First-principles data

crystal & system & method & remark & Si–N distance (attacked atom to leaving atom) [angstrom] & separation between the Si under attack and the incoming molecule's Cl [angstrom] & Cl–H distance (Cl from the molecule, H the transferred atom) [angstrom] & N(leaving)–H(transferred) distance [angstrom] \\
\hline
vitreous Si2N2O & reaction Si-N + HCl → Si-Cl + H-N of one molecule with one Si-N bond, at one 1.72 Å bond picked for a low transition state, with the attacked Si bonded to 1 O and 3 N, and the leaving N to 3 Si at angles of 87° and 122° to the bond, in the product & r²SCAN+rVV10 & a learned potential made the glass; the attacked bond doesn't fully break & 1.85 & 2.25 & 2.27 & 1.03 \\
silicon-rich hydrogenated amorphous silicon nitride (SiN:H) with 13% H (modelled as Si52N56H16) & reaction Si-N + HCl → Si-Cl + H-N of one molecule with one Si-N bond, at one 1.71 Å bond picked as typical, with the attacked Si bonded to 4 N, and the leaving N to 3 Si at angles of 105° and 117° to the bond, with the molecule beside it, before it reacts & r²SCAN+rVV10 & the glass is a bond-switching model & 1.72 & 3.93 & 1.32 & 3.47 \\